DFT results

With r²SCAN+rVV10, we obtain for La$_2$Co$_3$ (P$\bar{3}$m1, trigonal) a saturation magnetic polarisation J$_s$ of 0.65 T and a P(E$_F$) of -18 %.
With DD-RSH-CAM, we obtain for a Zn-on-Se antisite defect in Zn$_3$BeSe$_4$ (P$\bar{4}$3m, cubic) a trap level E$_t$ − E$_v$ (+/2+) of 1.82 eV, a trap depth E$_c$ − E$_t$ (+/2+) of 1.78 eV, a trap level E$_t$ − E$_v$ (0/+) of 2.11 eV, a trap depth E$_c$ − E$_t$ (0/+) of 1.49 eV, a trap level E$_t$ − E$_v$ (-/0) of 2.76 eV and a trap depth E$_c$ − E$_t$ (-/0) of 0.85 eV.
Calculations on a (010)-oriented Sr$_3$Au$_4$Si$_4$ surface (Immm, orthorhombic) (top layer Sr$_3$Au$_4$Si$_4$, then Sr$_3$Au$_4$Si$_4$) with r2SCAN yield a perpendicular relaxation of the outermost strontium atoms away from the slab's central plane of -0.09 Å, a perpendicular relaxation of the outermost gold atoms away from the slab's central plane of -0.06 Å and a perpendicular relaxation of the outermost silicon atoms away from the slab's central plane of 0.02 Å.
Calculations on a Ni-for-Cu substitution in AgCu$_2$PSe$_4$ (I$\bar{4}$2m, tetragonal) with r²SCAN with HSE06 band edges yield a trap level E$_t$ − E$_v$ (0/+) of 0.51 eV, a trap depth E$_c$ − E$_t$ (0/+) of 0.74 eV, a trap level E$_t$ − E$_v$ (-/0) of 1.15 eV and a trap depth E$_c$ − E$_t$ (-/0) of 0.10 eV.
Calculations on the (010) surface of Hg2CdS3 (Cc) (ending in HgCdS2 over HgCdS2, from the bulk band edges) with HSE06 yield an EA of 5.4 eV.
Calculations on the C-N pair ($\mathrm{C_{Si}}$–$\mathrm{N_{C}}$) in beta-silicon carbide with r2SCAN yield a trap level E$_t$ − E$_v$ (0/+) of 1.32 eV.
Calculations on a (111)-oriented Heusler Co$_2$TaGa surface (top layer Co, then Ta) with r2SCAN yield a work function φ of 4.3 eV.
Calculations on N on Se's site in CuInZrSe3 (Cmcm) (site 8f at 0 0.37 0.05) with HSE06 yield a trap level E$_t$ − E$_v$ (-/0) of 0.00 eV and a trap depth E$_c$ − E$_t$ (-/0) of 0.79 eV.
Calculations on a (001)-oriented ThCr2Si2-type SrCo$_2$Si$_2$ surface (top layer Si, then 2 Co) with r2SCAN yield a work function φ of 4.8 eV.
With r²SCAN with HSE06 band edges, we obtain for a C-for-As substitution in boron subarsenide (B$_6$As) (R$\bar{3}$m, rhombohedral) (in the growth limit that most favours this defect) a ΔE$_f$(q = 0) with the Fermi energy at the VBM of 2.61 eV and a ΔE$_f$(q = -1) with the Fermi energy at the VBM of 2.75 eV.
Calculations on a (001)-oriented SmCs3P2S8 surface (P2_1/c, #14) (Cs-terminated, with S beneath, from the bulk band edges) with r²SCAN+rVV10 (remark: 4f levels left out) yield an E$_{vac}$ − E$_{VBM}$ of 4.2 eV.
With r²SCAN with HSE06 band edges, we obtain for the H interstitial in Ag$_2$HgSiS$_4$ (I$\bar{4}$2m, tetragonal) (remark: further charges may be stable) a trap level E$_t$ − E$_v$ (-/+) of 1.49 eV and a trap depth E$_c$ − E$_t$ (-/+) of 0.04 eV.
With r2SCAN, we obtain for a (10$\bar{1}$1)-oriented hexagonal Laves phase ScRu$_2$ surface (top layer Ru, then ScRu) a work function φ of 3.6 eV.
Calculations on a (10$\bar{1}$0)-oriented Ta$_2$V$_3$Si surface (P6$_3$/mmc, hexagonal) (top layer a half-occupied layer of Si, then 2 V) with r2SCAN yield a scalar surface stress ½ Tr f (positive if tensile) of 2.4 N/m.
Calculations on a Mg-for-In substitution in calcium indate (CaIn$_2$O$_4$) (Fd$\bar{3}$m, cubic) with r²SCAN with HSE06 band edges (remark: further charges may be stable) yield a photoluminescence linewidth at 300 K for recombination of a conduction-band electron with the defect in charge state 0 of 0.62 eV.
Calculations on a Se-for-Cl substitution in matlockite-type bismuthyl chloride (in the growth limit that most favours this defect) with r²SCAN+rVV10 with HSE06 band edges yield a defect formation energy with E$_F$ halfway between the VBM and CBM of 0.85 eV.